Formula; Symmetry; Case; Theory; Ionization energy [eV]; expt.
cubic HgTe(110) surface; F-43m, #216; film 9.4 angstroms in thickness; DFT-LDA; 5.03; HgTe (F-43m): ionisation energy = 5.5 eV (photoelectric threshold)